Crystal, Space group, System, Method, Result
CsSbTeO6, "Imma, no. 74", -, DFT-HSE06, E_form -1.37 eV atom⁻¹
Heusler LiNi2Ge, -, "(331) slab, no spin", DFT-r2SCAN, γ_surf 1.26 J m⁻²